Simulation summary

Fe8Co2Rh (C2/m) by r2SCAN with spin–orbit coupling → orbital moments (spins along b, Rh) 0.059 μB, orbital moments (spins along [0.81 0 1], Co) 0.072 μB, orbital moments (spins along [0.81 0 1], Rh) 0.053 μB